Computed values

| Crystal | Space group | Case | Theory | Remark | Result |
|---|---|---|---|---|---|
| L12 FeNi3 | Pm-3m | - | DFT (PBEsol) | - | calculated band gap 0.0 eV |
| MgZnSe2 | Pmn21 | (100) surface, 4.1 Å film | HSEsol | - | electron affinity 3.1 eV |
| Ni3C | P6322 | (11-20) surface, 11.3 Å film | DFT (PBEsol) | - | work function 4.7 eV |
| InGaZnO4 | R3m | Rh substituting for Ga, 1 in 4 | DFT (PBEsol) | - | calculated gap between filled and empty levels 0.204 eV |
| Cu₉Pd₂Pt | P4/mmm, tetragonal | - | DFT (PBEsol) | - | density of states within about 0.4 eV of the Fermi level 0.428 states/eV per atom |
| stannite SnHgCu₂S₄ | - | vanadium substitutional on Sn, on 1 of 4 sublattice sites | hybrid DFT (HSE06) | doubtful: it includes the strain energy of another functional's geometry | substitution energy -1.2 eV |
| In₇Co₃ | Im3̄m, cubic | - | AM05 | - | density of states within about 0.4 eV of the Fermi level 0.859 states/eV per atom; spin polarisation near the Fermi level -44.02 %; largest spin moment on one atom 0.697 μB |
| Cu₂MgSiSe₄ | Pmn2₁, orthorhombic | Cd substitutional on Si, on 1 of 4 sublattice sites | WC | doubtful: it includes the strain energy of another functional's geometry | substitution energy 1.1 eV |